V<sub>5</sub>Te<sub>8</sub> (20-1) [C2/m], terminated by a half layer of V over Te by r2SCAN+rVV10 → local magnetic moment of the topmost V atoms 2.33 μB
CaBe2Ge2-type UCo<sub>2</sub>P<sub>2</sub> (100), terminated by UCo<sub>2</sub>P<sub>2</sub> over UCo<sub>2</sub>P<sub>2</sub> by r2SCAN → local magnetic moment of the topmost U atoms 2.32 μB
FeSb<sub>2</sub>O<sub>6</sub> (110) [P4<sub>2</sub>/mnm], terminated by 3 O over Fe<sub>2</sub>Sb<sub>4</sub>O<sub>6</sub> by r2SCAN → local magnetic moment of the topmost Fe atoms 3.71 μB
Ba<sub>2</sub>CoB<sub>6</sub>O<sub>12</sub> (01-15) [R-3], terminated by O over O and O by r2SCAN+U → local magnetic moment of the topmost Co atoms 2.55 μB
Ti2CrRh [P4/mmm], (001) surface, ending in half a plane of Rh over Ti by r2SCAN → local magnetic moment of the topmost Ti atoms 0.39 μB, local magnetic moment of the topmost Cr atoms 1.74 μB
Fe<sub>2</sub>AlB<sub>2</sub> (111) [Cmmm], terminated by B over Fe by r2SCAN → local magnetic moment of the topmost Fe atoms 1.35 μB
YbNi4Au [F-43m], (110) surface, ending in half a plane of Ni over YbNi2Au by r2SCAN → local magnetic moment of the topmost Ni atoms 0.69 μB, local magnetic moment of the topmost Yb atoms 0.35 μB
In2CrTiF8 [P-1], (010) surface, ending in half a plane of In over 2 F by r2SCAN+U+rVV10 → local magnetic moment of the topmost Cr atoms 2.39 μB, local magnetic moment of the topmost Ti atoms 0.69 μB
Cu2(PO4)F [C2/c], (001) surface, ending in half a plane of Cu over OF, 2 O, Cu, O, P, P, O, Cu, 2 O, OF and 2 Cu by r2SCAN → local magnetic moment of the topmost Cu atoms 0.64 μB
GdOCl (001) [P4/nmm], terminated by Cl over Gd by r2SCAN → local magnetic moment of the topmost Gd atoms 6.86 μB
Gd5Ru2O12 [C2/m], (11-2) surface, ending in O over RuO4 by r2SCAN → local magnetic moment of the topmost Ru atoms 1.31 μB, local magnetic moment of the topmost Gd atoms 6.83 μB
6H-perovskite Ba<sub>3</sub>InRu<sub>2</sub>O<sub>9</sub> (10-10), terminated by a half layer of Ba<sub>2</sub>In<sub>2</sub> over O by r2SCAN → local magnetic moment of the topmost Ru atoms 1.42 μB
BiMnSnO<sub>6</sub> (100) [P4<sub>2</sub>nm], terminated by O over 2 O, BiMnSn, 2 O, O, O, 2 O, BiMnSn and 2 O by r2SCAN → local magnetic moment of the topmost Mn atoms 1.80 μB
SrIrO<sub>4</sub> (001) [C2/c], terminated by O over O and SrIr by r2SCAN → local magnetic moment of the topmost O atoms 0.24 μB, local magnetic moment of the topmost Ir atoms 0.21 μB
Sr<sub>5</sub>Co<sub>2</sub>N<sub>4</sub> (001) [P4/ncc], terminated by 4 Sr over 4 N by r2SCAN (remark: The ionisation energy lies outside the usual range, so it may be wrong) → local magnetic moment of the topmost Co atoms 1.59 μB
BaCaVO(PO4)2 [P21/c], (10-2) surface, ending in Ba over O by r2SCAN+U → local magnetic moment of the topmost V atoms 0.71 μB
CoF<sub>2</sub> (331) [Fm-3m], terminated by F over Co by r2SCAN+U → local magnetic moment of the topmost Co atoms 2.62 μB
CsAgF<sub>3</sub> (100) [I4/mcm], terminated by F over CsAgF by r2SCAN → local magnetic moment of the topmost Ag atoms 0.40 μB
CrMoF<sub>6</sub> (11-20) [R-3], terminated by F over F and F by r2SCAN+U → local magnetic moment of the topmost Cr atoms 3.04 μB, local magnetic moment of the topmost Mo atoms 0.99 μB
α-V<sub>5</sub>As<sub>3</sub> (100), terminated by V over As by r2SCAN → local magnetic moment of the topmost V atoms 1.78 μB
MnFe(BO<sub>3</sub>)<sub>2</sub> (011) [P-1], terminated by 2 O over MnFeB<sub>2</sub>O<sub>2</sub> by r2SCAN+U → local magnetic moment of the topmost Fe atoms 3.89 μB, local magnetic moment of the topmost Mn atoms 3.28 μB
TiCrAs<sub>2</sub> (10-10) [P-3m1], terminated by As over Cr by r2SCAN → local magnetic moment of the topmost Cr atoms 3.22 μB
CuSeO<sub>4</sub> (10-1) [P2<sub>1</sub>/m], terminated by a half layer of Cu over O by r2SCAN → local magnetic moment of the topmost Cu atoms 0.66 μB
V<sub>3</sub>Sn (001) [Cmcm], terminated by V<sub>3</sub>Sn over V<sub>3</sub>Sn by r2SCAN → local magnetic moment of the topmost V atoms 1.84 μB